HSE06-D3(BJ)//r2SCAN+rVV10 run on otherwise H-saturated Si(001)(2×1), reaction GeCl2(g) → GeCl2* (addition to dangling bonds; the Ge atom bridges the two sites) at the two atoms of one dimer (bare Si and bare Si), slab model with a 2.36 nm² lateral cell (remark: not checked against measurements; one of the step's bonds has already formed) finished: pre-reaction adsorption energy, negative when bound = -2.48 eV
HSE06-D3(BJ)//r2SCAN+rVV10 run on α-cristobalite SiO2(101) with 4.9 single silanols per nm², etch step (*O)2SiF2 + CF4(g) → (*O)SiF3 + *OCF3 (CF4 breaking the Si-O back bond; once the site has reacted with 1 HF), 1.63 nm² cell (remark: not checked against measurements) finished: initial-state adsorption energy Ead (negative for binding) = -0.15 eV, energy change on forming the product from the separated reactants = 0.40 eV, reaction energy from separated reactants to product at the most favorable site found = 0.25 eV
RPBE//r2SCAN+rVV10 run on H-covered 2×2 GaN(0001) with adsorbed N adatoms, reaction CH3(g) + H* → CH4(g) (abstraction by a radical) at a surface N adatom, slab model with a 1.05 nm² lateral cell (remark: not checked against measurements; an electron probably moves on adsorption; the surface has already gained unpaired spins) finished: pre-reaction adsorption energy, negative when bound = -0.45 eV
HSE06-D3(BJ)//r2SCAN+rVV10 run on β-Si3N4(0001) (clean surface), etch step HCl(g) → Cl (on 1 Si) + H (on 1 N) (HCl splitting its H-Cl bond, starting over Si and N), simulation box with 1.50 nm² in-plane area (remark: not checked against measurements; the surface is metastable, as it has a lower form) finished: initial-state adsorption energy Ead (negative for binding) = -0.80 eV, energy change on forming the product from the separated reactants = -3.72 eV